First-principles data

Task: estimate the r²SCAN shifted to the HSE06 gap result for Ba2PdH2S10O34 [P-1].
Answer: refractive index at long wavelengths 1.61, electronic permittivity 2.58, refractive index at 589 nm 1.62, birefringence at long wavelengths 0.042, birefringence at 589 nm 0.048 and Abbe number 58

Task: estimate the r²SCAN shifted to the HSE06 gap result for Na2SrP4O12 [P4/nbm].
Answer: refractive index at long wavelengths 1.57, electronic permittivity 2.47, refractive index at 589 nm 1.58, birefringence at long wavelengths 0.012, birefringence at 589 nm 0.012 and Abbe number 83

Q: What does r²SCAN+rVV10 shifted to the HSE06 gap give for C17H18BrO2P [P-1]?
A: The refractive index at long wavelengths is 1.77, the electronic permittivity is 3.14, the refractive index at 589 nm is 1.81, the birefringence at long wavelengths is 0.132, the birefringence at 589 nm is 0.149 and the Abbe number is 27.

Task: estimate the r²SCAN+U shifted to the HSE06 gap result for ZnNi2IrO6 [R3].
Answer: refractive index at long wavelengths 3.49, electronic permittivity 12.2, refractive index at 589 nm 2.55, birefringence at long wavelengths 0.229, birefringence at 589 nm 0.260 and onset of direct absorption at 1 per μm 1.11 eV